Simulation summary

Compound  Case  Theory  Remark  ΔE_B(Ga 1s, initial state) with respect to the pristine-film Ga average [eV]  Initial-state ΔBE(Ga 1s) vs. the same atom without the defect [eV]
non-crystalline Ga-Zn oxide of metal composition Ga:Zn = 2:1  Ga atom (bonded to 3 O and 1 H; to 4 O without the defect; 1.73 Å from the defect) at an O vacancy holding two H (charge 0; as two H on metals; the missing O was bonded to 3 Ga; nearest metals Ga at 1.8 Å, Ga at 2.1 Å, Ga at 2.2 Å, Zn at 3.4 Å and Ga at 3.5 Å)  r²SCAN  not checked against measurements; a learned potential made the glass; with the core hole its sign may differ  0.66  0.35
non-crystalline In-Ga oxide of metal composition In:Ga = 1:2  Ga atom (bonded to 4 O; 3.16 Å from the defect) at interstitial H (charge -1; as H on metal; nearest metals In at 1.8 Å, In at 2.0 Å, Ga at 2.7 Å, Ga at 2.9 Å and Ga at 3.0 Å)  r²SCAN  not checked against measurements; a learned potential made the glass; usually not the lowest form at this charge; without the cell's charged background, about 0.2 eV higher per unit of positive charge; with the core hole its sign may differ  0.34  0.07
amorphous phase of In-Ga-Zn-O with 1:4:1 cation stoichiometry  Ga atom (bonded to 5 O; 3.73 Å from the defect) at interstitial H (charge -1; as H on metal; nearest metals Ga at 1.6 Å, Zn at 2.7 Å, Ga at 3.1 Å, Ga at 3.2 Å and Zn at 3.3 Å)  r²SCAN  not checked against measurements; a learned potential made the glass; usually not the lowest form at this charge; without the cell's charged background, about 0.2 eV higher per unit of positive charge; with the core hole its sign may differ  0.03  0.00
amorphous Ga-Zn oxide (Ga:Zn = 5:1)  Ga atom (bonded to 5 O; 2.82 Å from the defect) at interstitial H (charge -1; as H on metal; nearest metals Ga at 1.5 Å, Ga at 2.5 Å, Ga at 2.8 Å, Ga at 2.9 Å and Ga at 2.9 Å)  r²SCAN  not checked against measurements; a learned potential made the glass; usually not the lowest form at this charge; includes a lasting rearrangement of the glass; without the cell's charged background, about 0.2 eV higher per unit of positive charge; with the core hole its sign may differ  -0.16  -0.15